DFT results

With DFT-PBEsol, we obtain for CoZn2Sn (P42/mnm) a mean atomic volume of 16.7 Å³/atom.
Calculations on SrCuAsF7 (P-1) with DFT (r2SCAN) yield a mean atomic volume of 14.4 Å³/atom.